At the r2SCAN meta-GGA level, Cl substituting for Si at the tetragonal MoSi2(110)/N-terminated WC-type TaN(0001) coincidence interface (substitutional on Si (1.2 Å from the interface plane, one solute per 0.71 nm²), 4:9 commensurate cells, misorientation 0.1°, TaN strains 2.8% and 2.5%) (remark: not checked against measurements; an idealized interface, with no sites tried inside the TaN; the solute relaxes over 1 Å off that site) shows a segregation energy E_seg (zero: solute substituting in bulk MoSi2, negative: bound) of -2.11 eV.
According to rev-vdW-DF2, substitutional P on a Mo site at the tetragonal MoSi2(110)/bilayer-graphene coincidence interface (area per solute 0.71 nm², commensurate at 4:13 surface cells, twist angle of 13.9°, in-plane strains of 2.1% and 1.8% in the graphene) (remark: not checked against measurements; an idealized interface, with no sites tried inside the graphene) has a segregation energy at the most stable site, relative to a substitutional site in bulk MoSi2 (negative = favorable segregation) of -4.00 eV.
According to r2SCAN meta-GGA, the Sb-for-Si substitution at the coincidence interface of O-terminated α-quartz SiO2(0001) on tetragonal MoSi2(110) (on the most strongly compressed Si site, 1.59 nm²/solute, 9:7 matched surface cells, rotated 19°, SiO2 strained by 4.4%/4%) (remark: not checked against measurements; an idealized interface, with no sites tried inside the SiO2; the partner has distorted) has a segregation energy E_seg (zero: solute substituting in bulk MoSi2, negative: bound) of 0.07 eV.
At the r2SCAN meta-GGA level, an Si-site B substitution at the coincidence interface joining tetragonal MoSi2(110) to Ti(0001) (Si site, d = 3.5 Å from interface, 0.71 nm²/solute atom, surface cells 4:9, twist θ = 0.1°, ε(Ti) = 2.8% and 2.5%) (remark: not checked against measurements; an idealized interface, with no sites tried inside the Ti; a lower structure may exist; a lower, rearranged form isn't counted) shows a segregation energy E_seg (zero: solute substituting in bulk MoSi2, negative: bound) of -0.20 eV.
At the r2SCAN meta-GGA level, Mg-for-Mo substitution at the (112)[1-10] symmetric tilt grain boundary in MoSi2 with the C11b structure (substitutional at the most open Mo site, one solute per 0.82 nm²) (remark: not checked against measurements) shows a segregation energy E_seg (zero: solute substituting in bulk MoSi2, negative: bound) of -1.19 eV.
According to r2SCAN meta-GGA, Si substituting for Mo at the coincidence interface of tetragonal MoSi2(110) with Ti-terminated TiN(111) (substituting for Mo 1.0 Å from the interface plane, one antisite atom per 0.71 nm², matched at 4:9 surface cells, rotated by 0.1°, TiN strained by 0.9% and 0.6%) (remark: not checked against measurements; an idealized interface, with no sites tried inside the TiN) has a segregation energy E_seg (zero: solute substituting in bulk MoSi2, negative: bound) of -2.22 eV.
According to r2SCAN meta-GGA, Cl substituting for Mo at the coincidence interface of tetragonal MoSi2(110) with Ru(0001) (substituting on the most open Mo site, one solute atom per 1.24 nm², matched at 7:19 surface cells, rotated by 4.2°, Ru strained by 1.6% and 1.3%) (remark: not checked against measurements; an idealized interface, with no sites tried inside the Ru) has a segregation energy E_seg (zero: solute substituting in bulk MoSi2, negative: bound) of -3.07 eV.
According to RPBE, Co on the Mo site at the tetragonal MoSi2(110)/Si-terminated 3C-SiC(111) coincidence interface (1 solute per 0.71 nm², 4:9 surface unit cell match, twist angle 0.1°, SiC strain -2% and -2.3%) (remark: not checked against measurements; an idealized interface, with no sites tried inside the SiC) has a segregation energy at the most stable site, relative to a substitutional site in bulk MoSi2 (negative = favorable segregation) of -1.89 eV.